Computed values

## RhAu<sub>4</sub> (space group I4/m), (100) slab, 9.5 Å thin film
r²SCAN results
near-Fermi-level density of states (DOS, window half-width ≈ 0.2 eV): 0.933 states/eV per atom

## CdSnAsSb (space group Cc), (010) slab, 4.5 Å thin film
PBEsol results
CBM depth below vacuum: 4.19 eV